First-principles data

The Sc-C pair (ScZr–CO) in m-zirconium(IV) oxide (charge +1, spin 1, on the O site with 3 Zr at a mean 2.09 Å, about C1 symmetry, nucleus: Zr with 6 O at 2.10 to 2.23 Å and 1 C at 2.37 Å, 2.37 Å from the atom with the most spin) was studied in DD-PBE0 on HSE06 geometries, where its quadrupolar coupling constant of ⁹¹Zr equals -38.8 MHz and its N↑ − N↓ in the atom's Voronoi cell equals 0.088 electrons.
Within DFT-HSE06, the La-F pair (LaHf–FO) in ordered Hf₀.₅Zr₀.₅O₂ (Pc) (polar orthorhombic phase, Hf and Zr in alternate (001) planes, charge -1, spin 1/2, on the O site with 1 Hf and 2 Zr at a mean 2.11 Å, about C1 symmetry, nucleus: Zr with 6 O at 2.10 to 2.40 Å and 1 F at 2.16 Å, with the most spin) (remark: not checked against measurements) is found to have a quadrupolar coupling constant of ⁹¹Zr of 23.9 MHz and a η of 0.25.